Calculated properties

Ni₂Ir₃La (P6/mmm) by DFT (r2SCAN) => DOS within ~0.2 eV of EF 0.815 states/eV per atom, direction-averaged ωp 4.782 eV, bare in-plane plasma frequency ωp,ab 4.992 eV, ωp ∥ c 4.330 eV, product of resistivity and electron mean free path, averaged over directions 9.706 10⁻¹⁶ Ω m², ρλ figure of merit for basal-plane transport 9.102 10⁻¹⁶ Ω m²